Calculated properties

1. Tl2MnBr4Cl2 (I4/mmm): PBEsol+SOC net moment 0.3 μB/atom
2. CrPt5 (P4/mmm): r2SCAN (remark: doubtful: the cells may differ in a second way, such as a distortion that only some of them made, so their differences needn't come from the stated change) net moment 0.4 μB/atom
3. Ru2CoCu (P-6m2), (11-20) surface plane, 6.5-Å-thick slab: HSE06 net moment 1.2 μB/atom
4. FeCuPd8Pt (Cm): r2SCAN net moment 0.5 μB/atom
5. Mn2FeCo (I4/mmm): PBEsol (remark: doubtful) net moment 0.2 μB/atom
6. Fe2CoPd3 (P4/mmm), (110) surface plane, 7.5-Å-thick slab: HSE12s net moment 1.7 μB/atom
7. AuCoS2 (R-3m), (10-10) surface plane, 4.8-Å-thick slab: PBEsol+SOC net moment 0.1 μB/atom
8. LaMn6Sn4Ge2 (P6/mmm), (10-11) surface, 4.1 Å film: LDA net moment 1.5 μB/atom
9. HfNbMn2 (Fm-3m): PBEsol+SOC net moment 0.1 μB/atom
10. Co2Pt2Cu (Imm2): PBEsol net moment 0.8 μB/atom
11. Y2FeC2 (C2/m), (010) surface plane, 10.0-Å-thick slab: r2SCAN+rVV10 net moment 0.5 μB/atom
12. Co3Si (Cmcm), (010) surface plane, 11.0-Å-thick slab: r2SCAN net moment 1.0 μB/atom
13. Mo2CoNi (I4/mmm), (100) surface plane, 3.7-Å-thick slab: r2SCAN net moment 0.0 μB/atom
14. VWRu (P4/nmm), (100) surface, 4.5 Å film: r2SCAN (remark: doubtful) net moment 0.3 μB/atom
15. Cr4Fe (C2/m): LDA net moment 0.3 μB/atom
16. RhCo (I4_1/amd), (100) surface plane, 3.6-Å-thick slab: HSE06 net moment 1.7 μB/atom
17. CrSeI (Pmmn): rVV10 net moment 1.0 μB/atom
18. Ir3Co, (100) surface slab, approximately 8 Å thick: HSE06 net moment 0.8 μB/atom
19. CsGdTe4 (P4/nbm), (100) surface, 10.2 Å film: HISS net moment 1.2 μB/atom
20. TaMn2S6 (C2/m): r2SCAN+rVV10 (remark: doubtful: the k-mesh, or the interpolation on it, may be too coarse) net moment 0.6 μB/atom
21. FeBi2F8 (C2/m), (110) surface, 11.5 Å film: BEEF-vdW net moment 0.4 μB/atom
22. rutile MoO2 (P42/mnm): HISS net moment 0.7 μB/atom
23. PtNi5 (P4/mmm), (110) surface plane, 7.3-Å-thick slab: r2SCAN+rVV10 net moment 0.7 μB/atom
24. Pt2Ni5 (C2/m), (100) surface, 4.0 Å film: r2SCAN net moment 0.8 μB/atom